First-principles data

C [Fd-3m], As on C's site, charge 0, spin 1/2, about C3v symmetry, nucleus: As with 4 C at 1.77 to 1.79 Å, part of the defect and with the most spin; DFT-HSE06 (remark: the cell is far too small for this state; the isotropic part lacks core polarization; in a test radical the isotropic part was over 25% off the all-electron value); ⁷⁵As isotropic hyperfine coupling constant a_iso: 12.2 MHz; ⁷⁵As dipolar hyperfine coupling A_dip (A∥ = A_iso + 2A_dip): 31.1 MHz
Mo3Re2C [P4132], r2SCAN structure; LAK + Boltzmann transport with a constant mean free path (remark: the same calculation in r2SCAN missed its lab check); normal Hall coefficient at 295 K (low field, negative for n-type conduction): -0.222 ×10⁻¹⁰ m³/C
non-polar orthorhombic (Pbcn) HfO2 with Gd on 6.25% of the cation sites, Ce on 3.12% of the cation sites and compensating vacancies on 1.56% of the O sites, stress-free, one quasi-random Hf29Gd2CeO63 cell; DFT-PBEsol (remark: not checked against measurements); ΔE relative to the polar Pca2_1 phase: 86.2 meV per formula unit
one Nb atom on free-standing pristine monolayer 1T-PtSe2, where it lands; r²SCAN+rVV10; q_Bader(Nb): 1.68 e; Hirshfeld magnetic moment of Nb: 0.60 μB; net magnetic moment (spin): 1 μB; closest Nb–Pt distance: 2.46 angstrom; closest Nb–Se distance: 2.48 angstrom
amorphous In-Ga-Zn oxide (In:Ga:Zn = 3:1:2), Ga atom (bonded to 4 O; 3.05 Å from the defect) at interstitial H (charge -1; as H on metal; nearest metals Ga at 1.7 Å, In at 1.9 Å, Zn at 2.2 Å, Ga at 3.0 Å and In at 3.4 Å); DFT-r2SCAN (remark: not checked against measurements; a learned potential made the glass; the structure isn't a minimum in HSE06; usually not the lowest form at this charge; without the cell's charged background, about 0.2 eV higher per unit of positive charge; with the core hole its sign may differ); initial-state Ga 1s core-level binding energy shift relative to the Ga average in the defect-free film: -0.10 eV; Ga 1s BE shift (initial state only, same atom, defective minus pristine): -0.21 eV
moly disilicide [I4/mmm, No. 139], substrate-free layer, 1.81 nm thick, parallel to the (110) plane, 8 atomic layers, with 5.6 N atoms/nm² adsorbed in an ordered layer on the top face; DFT-r2SCAN; DOS at E_F per conductor atom: 0.269 states/(eV atom)
amorphous Al2O3 with a surface OH density of 7.2 nm⁻², O atom (bonded to C and Hf, and to Al of the surface; O-C 1.42 Å, O-Hf 2.33 Å, O-surface Al 1.85 Å) of intact adsorbed Hf(OMe)4, coverage 0.90 per nm²; r²SCAN ΔSCF on r²SCAN+rVV10 geometries (remark: its lab check passed, but had no case like this; one small patch, and a learned potential made the glass; the surface is metastable, as it has a lower form; partly dissociated, with a bond stretched by over 18%; a bond of the surface opens); binding energy E_b of the oxygen 1s level with respect to the vacuum level of the surface without adsorbates (calibrated to one measured line): 536.57 eV; oxygen 1s core-electron binding energy shift (ΔCEBE) from the same level in the substrate: 0.54 eV; O 1s initial-state shift vs. the substrate line: 0.28 eV; O 1s final-state shift vs. the substrate line: 0.26 eV
CH3C_ad → CH2C_ad + H_ad on Al-terminated γ-TiAl (110); optB88-vdW//rev-vdW-DF2 (remark: the same calculation in rev-vdW-DF2 missed its lab check); E_a from the adsorbed reactant: 0.93 eV
an extra Ti atom in amorphous W36Si14N50, relaxed from the largest voids, mean over sites; DFT-r2SCAN (remark: not checked against measurements; a learned potential made the glass; the glass settled further at some sites); incorporation energy with respect to bulk Ti: -2.36 eV
amorphous InGaZnO4 of low density (5.53 g/cm³), O atom (bonded to 1 Ga and 3 Zn at 1.87 to 2.08 Å), defect-free, quenched sample 1; LAK on r²SCAN geometries (remark: such values missed their lab check; a learned potential made the glass); ¹⁷O QCC (C_Q): -1.19 MHz
W(110) (clean surface), reaction MoO2Cl2 → MoO2Cl* + Cl* at a full inhibitor layer of acetic acid (bound by AcOH → C2H3O2* + ½ H2; 7.4 per nm²), less one molecule per cell,, 1.48 nm² cell; rev-vdW-DF2//r²SCAN+rVV10 (remark: not checked against measurements; an unconfirmed saddle; the inhibitors move aside, over an unknown barrier); ΔE‡ relative to the separated reactants: 0.60 eV; E_TS − E_IS, with the adsorbed state as initial state (IS): 1.55 eV
penetration of atomic nitrogen into the aluminum-terminated (100) surface of RuAl, 1.4 N atoms/nm², from its most stable site on the surface to that up to 2.15 Å deep; RPBE on rescaled rev-vdW-DF2 geometries (remark: not checked against measurements); energy barrier for the entire pathway, neglecting zero-point vibrational energy: 2.78 eV
wurtzite GaN [P63mc], Cu on Ga's site, net spin 2 μB at charge 0 and 1 μB at charge -1; DD-r²SCAN (remark: such values missed their lab check); Franck–Condon energy E_FC in final charge state 0, from the ground-state geometry of initial charge state -1: 0.43 eV; Huang–Rhys S of the final charge state 0 after a vertical transition at the geometry of charge state -1: 8.5; effective phonon energy at charge 0, 0/-1 configuration coordinate: 42 meV; Franck–Condon energy E_FC in final charge state -1, from the ground-state geometry of initial charge state 0: 0.47 eV; Huang–Rhys S of the final charge state -1 after a vertical transition at the geometry of charge state 0: 9.0; effective phonon energy at charge -1, 0/-1 configuration coordinate: 43 meV
reaction Ru(dmbd)(CO)3* → Ru(CO)3* + dmbd* on Ru/Si-terminated CsCl-type RuSi(110), dmbd: 2,3-dimethylbutadiene; r²SCAN+rVV10//rev-vdW-DF2 (remark: this method puts whole depositions too far uphill); ΔE_rxn (species adsorbed separately): -1.83 eV
4H-SiC [P63mc], interstitial O next to interstitial O, 4H polytype, charge -1, spin 1/2, about C1 symmetry, nucleus: C with 4 Si at 1.87 to 1.92 Å, 4.56 Å from the atom with the most spin; r²SCAN on HSE06 geometries (remark: this charge is never the stable one); atomic spin population (Voronoi partitioning): 0.064 electrons
CF3CO adsorbed on Rh(111) already carrying 4.0 N adatoms per square nanometre, 1.01 nm² cell; rev-vdW-DF2 (remark: this method missed its lab check on clean surfaces); formation energy w.r.t. H2O(g) + CH4(g) + HF(g) + H2(g): 3.86 eV; change in adsorbate binding energy from the clean surface (positive = weakened, negative = strengthened): 0.23 eV
beta-tungsten monoboride [Cmcm, No. 63], (110) top surface, current along [001], single crystal with fully diffuse surfaces; r²SCAN + a Boltzmann size-effect model (remark: not checked against measurements; its bulk resistivity comes from a calculation that missed its lab check); ρ_film (5 nm, 295 K): 17.2 uOhm cm; ρ_film (10 nm, 295 K): 13.9 uOhm cm; ρ_film (20 nm, 295 K): 12.3 uOhm cm
Mo3Al (211) surface [Pm-3n, No. 223], outer planes as cut: Mo2/Al2Mo2/Mo2/Mo2 at depths of 0.0/0.5/1.0/2.0 Å; r²SCAN+rVV10//rev-vdW-DF2 (remark: not checked against measurements); work function: 4.37 eV
non-crystalline Ga-Zn oxide of metal composition Ga:Zn = 1:2, Ga atom (bonded to 4 O; 3.65 Å from the defect) at an O vacancy (charge +2; the missing O was bonded to 1 Ga and 2 Zn; nearest metals Zn at 2.1 Å, Ga at 2.5 Å, Zn at 2.5 Å, Ga at 2.6 Å and Ga at 3.7 Å); HSE06 on r²SCAN geometries (remark: such values missed their lab check; a learned potential made the glass); C_Q(⁷¹Ga): 14.1 MHz
4H-SiC (P63mc) with a substitutional P concentration of 3.0×10²¹/cm³ (6.25% of Si lattice sites), periodic array of neutral dopants, site beside 4 C (quasi-cubic), at the undoped r2SCAN lattice, site symmetry 3m, no spin-orbit coupling; LAK on r²SCAN geometries (remark: the same calculation in HSE06 missed its lab check; another form is close in energy, and other methods may prefer it; the Fermi level is uncertain); E_F − E_V: 3.313 eV
Ni/Si-terminated NiSi(111) slab with Sb substituted for one of its top-layer Si atoms, axes b < a < c; rev-vdW-DF2; signed vertical distance of Sb above the clean slab's top atoms: 0.52 angstrom; off-site displacement of Sb: 0.57 angstrom; distance between Sb and the closest Ni atom: 2.57 angstrom; distance between Sb and the closest Si atom: 2.85 angstrom; q_Bader(Sb): 0.26 e; maximum relaxation distance of any host atom: 0.07 angstrom
CuCl2(001), reaction Cu(CH3)* + Cl* + CH4(g) → Cu(CH3)2* + HCl(g) at a top Cu atom (originally bonded to 4 Cl), 1.67 nm² cell; r²SCAN+rVV10 (remark: not checked against measurements; a lower magnetic state may exist; a state may be metastable; an electron also moves, which the equation doesn't show; its electronic state is in doubt); reaction energy of the ligand uptake step: 1.46 eV
amorphous hydrogenated silicon carbonitride (a-SiCN:H) containing 39 at.% hydrogen (Si36N22C28H54 model), reaction Si-CH3 + H2S → Si-SH + CH4 of one molecule with one Si-CH3 bond, at one 1.87 Å bond picked for a low transition state, with the attacked Si bonded to 1 N and 3 C, and the leaving C to 3 H and 1 Si at angles of 111°, 111° and 112° to the bond; transition-state theory on r²SCAN+rVV10 (remark: not checked against measurements; the glass is a bond-switching model; the highest of 2 saddles; a higher saddle may lie on the way; no tunnelling or back reaction); common logarithm of the preexponential factor A in s⁻¹ (T = 25 °C, zero-point contribution included): 13.4; base-10 logarithm of the unimolecular rate constant in s⁻¹ for reaction of the pre-reactive complex at 400 °C: 0.9; log₁₀ of the pseudo-first-order rate constant per bond in s⁻¹, in equilibrium with gas at 1 bar and 400 °C: -4.2; common logarithm of the preexponential factor A in s⁻¹ (T = 400 °C, zero-point contribution included): 12.9; base-10 logarithm of the unimolecular rate constant in s⁻¹ for reaction of the pre-reactive complex at 900 °C: 5.8; log₁₀ of the pseudo-first-order rate constant per bond in s⁻¹, in equilibrium with gas at 1 bar and 900 °C: 0.3
a free-standing (001) film of 5 cation layers cut from polar orthorhombic (Pca21) HfO2, polar axis c, bare, faces named by its polarization as cut; r²SCAN+rVV10 (remark: not checked against measurements; the film left that phase as it relaxed, and what it became depends on the search); ⟨q_Bader⟩ of cations in cation layer 1 (numbered from the surface that P points to): 2.59 e; ⟨q_Bader⟩ of cations in cation layer 2 (numbered from the surface that P points to): 2.65 e; ⟨q_Bader⟩ of cations in cation layer 3 (numbered from the surface that P points to): 2.65 e; ⟨q_Bader⟩ of cations in cation layer 4 (numbered from the surface that P points to): 2.63 e; ⟨q_Bader⟩ of cations in cation layer 5 (numbered from the surface that P points to): 2.58 e